[CCSD(T)//ωB97X-D3(BJ)] the gas-phase dissociative ionization e⁻ + ZnMe2(NHMe2) → ZnMe2⁺ + HNMe2 + 2 e⁻ (remark: not checked against measurements): 0 K thermochemical threshold energy = 9.49 eV
[r²SCAN] aluminum diffusion along the CSL heterointerface of Cu(111) and W(110), matched at 10:8 surface cells, rotated by 5.3°, W strained by -0.3% and -2.3% (remark: this method missed its lab check; an idealized interface): energy change on segregation from the lowest-energy site in bulk Cu (negative if energetically favourable) = -0.20 eV
[LAK with a full core hole on r2SCAN geometries] a-InGaZnO (In:Ga:Zn = 2:1:2), O atom (of a hydroxyl; neighbours Zn at 1.94 Å (which has 4 O), In at 2.06 Å (5 O); H at 0.987 Å; 0.99 Å from the defect) at interstitial H (charge +1; as a hydroxyl; nearest metals Zn at 2.5 Å, In at 2.7 Å, Zn at 2.7 Å, In at 2.8 Å and In at 3.5 Å) (remark: such values missed their lab check; a learned potential made the glass; includes a lasting rearrangement of the glass): O K-edge absorption onset shift relative to the same atom without the defect = 2.17 eV, ΔE_centroid (O K-edge XAS, relative to the same atom without the defect) = 1.12 eV
[r²SCAN] h-boron nitride, O–vacancy complex (ON–VB), at the measured lattice, charge -2, C2 symmetry, atom: the defect's O, with 2 B as neighbours: Einstein frequency along the stiffest axis (all other atoms fixed) = 968 cm^-1, second-highest vibrational wavenumber from the single-atom partial Hessian (all other atoms frozen) = 672 cm^-1, lowest principal Einstein frequency of the atom with the rest of the lattice held fixed = 296 cm^-1
[r2SCAN on HSE06 geometries] cubic gallium arsenide, N–Se complex (NAs–SeAs), charge 0, spin 1/2, about Cs symmetry, nucleus: Se with 4 Ga at 2.53 to 2.70 Å, part of the defect, 2.7 Å from the atom with the most spin (remark: this charge is never the stable one; the cell is far too small for this state): spin-up minus spin-down electron count in the atom's Voronoi cell = 0.017 electrons
[HSE06 on r2SCAN geometries] a-InGaZnO (In:Ga:Zn = 1:2:1), In atom (bonded to 5 O; 2.63 Å from the defect) at interstitial H (charge +1; as a hydroxyl; nearest metals In at 2.6 Å, Zn at 2.7 Å, In at 2.8 Å, Zn at 2.9 Å and In at 3.0 Å) (remark: such values missed their lab check, which had only other elements; a learned potential made the glass; the sign means little, as η is near 1): ¹¹⁵In NMR quadrupolar coupling parameter C_Q = 231 MHz
[HSE06 on r2SCAN geometries] amorphous In-Ga oxide (In:Ga = 1:5), Ga atom (bonded to 5 O; 3.54 Å from the defect) at an O vacancy (charge +2; the missing O was bonded to 1 In and 2 Ga; nearest metals Ga at 2.1 Å, In at 2.3 Å, Ga at 3.1 Å, Ga at 3.5 Å and In at 3.6 Å) (remark: such values missed their lab check; a learned potential made the glass): ⁷¹Ga C_Q = 18.3 MHz
[r2SCAN ΔSCF] monoclinic hafnium oxide, Sn–Zr complex (SnHf–ZrHf), charge 0, atom: Sn with 7 O at 2.04 to 2.39 Å, part of the defect (remark: such values missed their lab check, which had only other elements): Sn 3d XPS chemical shift vs. Sn on the Hf site (q = 0) = 0.00 eV, initial-state Sn 3d binding-energy shift with respect to the Sn_Hf defect with charge 0 = 0.01 eV, final-state screening term in ΔE_B(Sn 3d) relative to Sn_Hf(q = 0) = -0.01 eV
[rev-vdW-DF2] SiH₃Cl(ads) → SiH₃(ads) + Cl(ads) on Si-terminated CoSi₂(111), iPr-dad-precovered at 0.7 nm⁻², 1.49 nm² cell, iPr-dad: 1,4-diisopropyl-1,4-diazabutadiene: d_TS(Si-Cl), breaking bond = 2.36 angstrom, imaginary frequency of the transition state (magnitude, rigid slab) = 165 cm^-1, total net Bader charge of the adsorbed species in the TS geometry = -0.32 e, ZPE correction to E_a,fwd = -0.04 eV
[r2SCAN+rVV10//rev-vdW-DF2] dissociation step Mo(NH₃)(PF₃)₄(ad) → Mo(PF₃)₄(ad) + NH₃(ad) on β-Mo₂N(001) with mixed Mo/N termination (remark: this method puts whole depositions too far uphill; the program warned about an electronic state): Δ_rE for separately adsorbed species = -1.69 eV
[HSE06 on r2SCAN+rVV10 geometries] perovskite (BaTiO₃)_8 containing 1 Ba-site La and 1 O-site N, lowest arrangement found, stress-free, space group Cm (remark: not checked against measurements): calculated bandgap = 2.93 eV
[ωB97M-V/SMD//B3LYP-D4] first transition state for oxidising the Ge-Si bond of the cluster GeH₂F-SiH₃ (modelling SiGe) with H₂O₂ in water, 3 further explicit waters, etchant at 1 mol/L, multistep oxidation; at this point: Si-O forms and H transfer: Wiberg bond index (WBI) for the Ge-Si bond to the departing group = 0.77, IAO charge on the central Ge atom = 0.54 e, IAO partial charge of the leaving silicon atom = 0.64 e
[r2SCAN+rVV10 on r2SCAN geometries] SiO2 (P41212), cleavage on the (001) plane, α-cristobalite structure, cut between atomic planes 0.79 Å apart, with O outermost on both sides (remark: not checked against measurements; may depend on the slab's thickness; the slab may have begun to change phase, so it may depend on the thickness): relaxed W_sep (1×1 cell, total for the two surfaces) = 4.57 J/m²
[ωB97X-D3(BJ)] transition state for the gas-phase silylation reaction RhCl(PF₃)₂ + SiHCl₃ → Rh(SiCl₃)(PF₃)₂ + HCl, singlet path, step 2 of 2: imaginary frequency magnitude = 629 cm^-1, length of the additional Rh-H bond between the two reactants = 1.61 angstrom, Mayer bond order of the extra rhodium–hydrogen bond connecting the two reactant fragments = 0.57, Hirshfeld group charge Q of the atoms originating from the first reactant = 0.15 e
[HSE06 on r2SCAN geometries] a-InGaZnO (In:Ga:Zn = 1:3:6), O atom (bonded to 1 In and 2 Zn; 2.98 Å from the defect) at interstitial H (charge -1; as H on metal; nearest metals Zn at 1.7 Å, Zn at 1.7 Å, Zn at 3.1 Å, Zn at 3.1 Å and Zn at 3.3 Å) (remark: such values missed their lab check; a learned potential made the glass; usually not the lowest form at this charge): ¹⁷O C_Q = 4.51 MHz
[r²SCAN] InGaZnO₄ (space group R3m) doped with 3.1×10²¹ cm⁻³ Ti on 25% of the Zn sites, crystal with Ga and Zn in separate layers, periodic array of neutral dopants, at the undoped r2SCAN lattice, site symmetry m, no spin-orbit coupling (remark: not checked against measurements; another form is close in energy, and other methods may prefer it): electron–dopant scattering potential (rms matrix element × cell volume) for states 1.12 Å⁻¹ apart and 2.69 eV from the band edge = 6 eV Å³